First-principles data

compound; case; theory; remark; C_Q(¹⁷O) [MHz]; EFG tensor asymmetry
amorphous InGaZnO4 of low density (5.53 g/cm³); "O atom (bonded to 2 In and 1 Zn; to 3 In and 1 Zn without the defect; 3.00 Å from the defect) at an O vacancy (charge +2; the missing O was bonded to 2 In and 1 Zn; nearest metals Zn at 2.8 Å, In at 2.9 Å, Zn at 3.2 Å, In at 3.3 Å and Ga at 3.6 Å)"; DFT-r2SCAN; "such values missed their lab check; a learned potential made the glass"; 4.71; 0.26